First-principles data

Q: What does DFT-PBEsol give for AcH2(111) (No. 225) (d_slab = 13.5 Å)?
A: The density of states N(E) averaged over approximately E_F ± 0.2 eV is 0.328 states/eV per atom.

Q: What does PBE+D3 give for the point defect V_Si^× in Si3P4 (No. 220) (28-atom host supercell, Si-rich regime) (remark: doubtful: it includes the strain energy of another functional's geometry)?
A: The defect formation enthalpy ΔH_f is 0.88 eV.

Q: What does DFT (LDA) give for InGaSbAs(11-20) (No. 156) (d_slab = 4.2 Å)?
A: The surface energy per unit area is 0.40 J/m2.

Task: estimate the DFT (LDA) result for the point defect Fe_Cu in Au3Cu (No. 123) (substitution level 1/8).
Answer: density of states N(E) averaged over approximately E_F ± 0.4 eV 0.369 states/eV per atom, spin polarisation in the vicinity of the Fermi level -25.08 %, cell spin magnetic moment 3.15 μB and largest local spin magnetic moment μ_spin 3.021 μB

Q: What does PW91 give for Ge substituting for P in Li2GaPTe (P4/mmm) (1 in 5) (remark: doubtful: it includes the strain energy of another functional's geometry)?
A: The substitution energy E_sub is 1.08 eV.

Task: estimate the DFT-PBE result for the point defect V_N^× (site 1 of 4) in Ga2NAs (No. 8) (32-atom supercell, referenced to the pure elements).
Answer: defect formation enthalpy ΔH_f 1.35 eV

Task: estimate the DFT-PBEsol result for the (10-10) surface of HfMnGe (P-62m) (17.0 Å film).
Answer: magnetic moment per atom 0.65 μ_B/atom

Task: estimate the PBE+D4 result for a neutral Te vacancy (site 4 of 4) in Cd3SeTe2 (P3m1) (36-atom cell).
Answer: calculated maximum bandgap in the neighbourhood of the Fermi energy 0.565 eV and calculated energy gap between occupied and unoccupied states 0.565 eV

Task: estimate the MACE-MPA-0+D3(BJ) (machine-learned potential) result for the (111) face of cubic diamond (C) (H-terminated 8.2 Å slab).
Answer: surface energy referenced to the bulk and molecular H2 -1.551 J/m2

Q: What does rVV10 give for the point defect V_Te^× (site 4 of 4) in Mo2SSeTe2 (No. 8) (24 atoms per supercell) (remark: doubtful)?
A: The cell spin magnetic moment is 0.124 μB and the largest local spin magnetic moment μ_spin is 0.071 μB.

Task: estimate the rev-vdW-DF2 result for a neutral Mo vacancy (site 2 of 3) in WMo3Te8 (Pmm2) (24-atom cell, from the pure elements) (remark: doubtful).
Answer: defect formation enthalpy ΔH_f 3.04 eV

Q: What does DFT-PBEsol give for SrCaTi2O6 (No. 225)?
A: The volume is 11.6 Å³ per atom.